DFT results

- monoclinic NiC4O4·4H2O (C2/c, No. 15): r2SCAN+U+rVV10 density-of-states mass of conduction electrons 4.5 m_e, 300 K effective density of conduction-band states NC 2.4e+20 per cm³, gap to the next-higher conduction band in the same spin channel 0.05 eV, hole effective mass 2.8 m_e, density-of-states mass md* for holes 4.0 m_e, VB effective density of states at room temperature 2e+20 per cm³
- CaBi2ZrO6 (R3): r2SCAN density-of-states mass of conduction electrons 2.1 m_e, 300 K effective density of conduction-band states NC 7.5e+19 per cm³, energy separation to the next conduction band 0.54 eV, hole effective mass 9.9 m_e, density-of-states mass md* for holes 18 m_e, VB effective density of states at room temperature 1.9e+21 per cm³
- monoclinic Ba1 Fe2 O14 P4 (C2/c, No. 15): r2SCAN+U density-of-states mass of conduction electrons 7.2 m_e, 300 K effective density of conduction-band states NC 4.9e+20 per cm³, gap to the next-higher conduction band in the same spin channel 0.03 eV, energy separation to the opposite-spin conduction band minimum 0.22 eV, hole effective mass 4.6 m_e, density-of-states mass md* for holes 4.2 m_e
- orthorhombic Ag4 Bi2 O5 (Pnna, No. 52): r2SCAN density-of-states mass of conduction electrons 2.4 m_e, 300 K effective density of conduction-band states NC 9.5e+19 per cm³, energy separation to the next conduction band 0.00 eV, hole effective mass 2.9 m_e, density-of-states mass md* for holes 6.3 m_e, VB effective density of states at room temperature 3.9e+20 per cm³
- monoclinic C12H12Br2N4O3 (P2_1, No. 4): r2SCAN+rVV10 density-of-states mass of conduction electrons 15 m_e, 300 K effective density of conduction-band states NC 1.4e+21 per cm³, energy separation to the next conduction band 0.00 eV, hole effective mass 18 m_e, density-of-states mass md* for holes 12 m_e, VB effective density of states at room temperature 1.1e+21 per cm³
- trigonal Br6 In1 Sr1 Tm1 (P-31c, No. 163): r2SCAN+rVV10 density-of-states mass of conduction electrons 2.5 m_e, 300 K effective density of conduction-band states NC 9.9e+19 per cm³, energy separation to the next conduction band 0.07 eV, hole effective mass 0.76 m_e, density-of-states mass md* for holes 0.72 m_e, VB effective density of states at room temperature 1.5e+19 per cm³
- monoclinic Cu1 F6 Ge1 (P2_1/c, No. 14): r2SCAN density-of-states mass of conduction electrons 8.1 m_e, 300 K effective density of conduction-band states NC 5.8e+20 per cm³, gap to the next-higher conduction band in the same spin channel 0.00 eV, energy separation to the opposite-spin conduction band minimum 2.82 eV, hole effective mass 13 m_e, density-of-states mass md* for holes 6.9 m_e
- KNa2SnF8 (P2/m): r2SCAN density-of-states mass of conduction electrons 20 m_e, 300 K effective density of conduction-band states NC 2.2e+21 per cm³, gap to the next-higher conduction band in the same spin channel 3.85 eV, density-of-states mass md* for holes 21 m_e, VB effective density of states at room temperature 2.4e+21 per cm³, spacing between the uppermost valence band and the next one of like spin 0.14 eV
- hexagonal Nb1 S1 Se1 (P6_3mc, No. 186): r2SCAN+rVV10 density-of-states mass of conduction electrons 7.5 m_e, 300 K effective density of conduction-band states NC 5.1e+20 per cm³, gap to the next-higher conduction band in the same spin channel 0.00 eV, hole effective mass 3.3 m_e, density-of-states mass md* for holes 8.6 m_e, VB effective density of states at room temperature 6.3e+20 per cm³
- tetragonal Cl5 Cs3 Zn1 (I4/mcm, No. 140): r2SCAN+rVV10 density-of-states mass of conduction electrons 0.45 m_e, 300 K effective density of conduction-band states NC 7.5e+18 per cm³, energy separation to the next conduction band 1.03 eV, hole effective mass 3.8 m_e, density-of-states mass md* for holes 13 m_e, VB effective density of states at room temperature 1.1e+21 per cm³
- C30H32N6O2 (P-1): r2SCAN+rVV10 density-of-states mass of conduction electrons 6.3 m_e, 300 K effective density of conduction-band states NC 3.9e+20 per cm³, energy separation to the next conduction band 0.30 eV, hole effective mass 3.6 m_e, density-of-states mass md* for holes 3.4 m_e, VB effective density of states at room temperature 1.6e+20 per cm³
- triclinic C19H15NO5 (P-1, No. 2): r2SCAN+rVV10 density-of-states mass of conduction electrons 18 m_e, 300 K effective density of conduction-band states NC 2e+21 per cm³, energy separation to the next conduction band 0.06 eV, hole effective mass 20 m_e, density-of-states mass md* for holes 10 m_e, VB effective density of states at room temperature 8.1e+20 per cm³
- triclinic Br8 Li2 Pb1 U1 (P-1, No. 2): r2SCAN+U density-of-states mass of conduction electrons 9.3 m_e, 300 K effective density of conduction-band states NC 7.1e+20 per cm³, gap to the next-higher conduction band in the same spin channel 0.30 eV, energy separation to the opposite-spin conduction band minimum 1.05 eV, hole effective mass 2.2 m_e, density-of-states mass md* for holes 1.5 m_e
- orthorhombic Ag1 Bi1 F2 S1 (Cmcm, No. 63): r2SCAN density-of-states mass of conduction electrons 0.74 m_e, 300 K effective density of conduction-band states NC 1.6e+19 per cm³, energy separation to the next conduction band 0.06 eV, hole effective mass 1.6 m_e, density-of-states mass md* for holes 3.4 m_e, VB effective density of states at room temperature 1.6e+20 per cm³
- monoclinic Cd1 Ce1 Na2 O4 (P2/m, No. 10): r2SCAN density-of-states mass of conduction electrons 23 m_e, 300 K effective density of conduction-band states NC 2.7e+21 per cm³, energy separation to the next conduction band 0.20 eV, hole effective mass 3.0 m_e, density-of-states mass md* for holes 9.3 m_e, VB effective density of states at room temperature 7.1e+20 per cm³
- triclinic C20H14Co (P-1, No. 2): r2SCAN+rVV10 density-of-states mass of conduction electrons 6.6 m_e, 300 K effective density of conduction-band states NC 4.3e+20 per cm³, gap to the next-higher conduction band in the same spin channel 0.01 eV, density-of-states mass md* for holes 18 m_e, VB effective density of states at room temperature 1.9e+21 per cm³, spacing between the uppermost valence band and the next one of like spin 0.00 eV